DFT results

Q: What does r2SCAN+rVV10 give for the band of the wag of CH2 bonded to C and N (mixed with the umbrella of CH3 bonded to C; the lower in wavenumber of 2 such; one mode per cell) at the reacting site after the step O-H* + SiMe3(NEt2) → O-SiMe2(NEt2)* + CH4 on α-cristobalite SiO$_2$(101) surface with 4.9 single silanol groups per nm² (1.6 nm² cell) (remark: such values missed their lab check in r2SCAN+rVV10; the product may have lower forms)?
A: The harmonic wavenumber is 1376 cm-1 and the harmonic wavenumber with D in place of H is 1057 cm-1.